DFT results

Q: What does DFT-LDA give for Hf2VS2Se3Te (space group Cm, No. 8) (remark: doubtful: it includes the strain energy of another functional's geometry)?
A: The mixing enthalpy with respect to Cm Hf3S2Se3Te and Cm V3S2Se3Te is 37.91 meV per atom.